DFT results

optB88-vdW//rev-vdW-DF2 gives the surface reaction CH₃CH₂CH₂_ads → CH₃CHCH₂_ads + H_ads on tetragonal MoSi₂(110) terminated by both Mo and Si atoms (remark: not checked against measurements) an energy of reaction with all species adsorbed separately of 0.09 eV.

r²SCAN ΔSCF predicts that In-Ga-Zn oxide (amorphous, 5:1:6 metal atomic ratio) (pristine, quenched model 6) (remark: such values missed their lab check; a learned potential made the glass) has a shift of the mean ΔBE (O 1s − In 3d) from its value in crystalline In₂O₃ of 0.01 eV, an average O 1s − Ga 2p core-level binding energy difference minus that of crystalline β-Ga₂O₃ of -0.40 eV and a shift of the mean ΔBE (O 1s − Zn 2p) from its value in crystalline ZnO of -0.39 eV.

r²SCAN+rVV10 on rev-vdW-DF2 geometries gives an ordered monolayer of the phosphonic acid C12H11O3P (R-PO(OH)2 → RPO3H* + ½ H2, R = biphenyl-4-yl) on clean Ni(111) (surface density 3.21 molecules per nm², 1 in each cell) (remark: this kind of calculation missed its lab check; such changes were mostly too negative) a change in work function after coating (Δφ) of -1.16 eV.

HSE06 on r²SCAN geometries predicts that an O atom (bonded to 2 In and 1 Ga; 2.66 Å from the defect) at interstitial H (charge -1; as a hydroxyl; nearest metals In at 2.6 Å, Ga at 2.7 Å, In at 2.8 Å, Ga at 2.8 Å and In at 2.8 Å) in In-Ga-Zn oxide (amorphous, 2:2:1 metal atomic ratio) (remark: such values missed their lab check; a learned potential made the glass; metals trap two of the electrons, and in HSE06 such forms are almost never as stable as charge +1; includes a lasting rearrangement of the glass) has an electric quadrupole coupling constant C_Q of the O-17 nucleus of -4.14 MHz.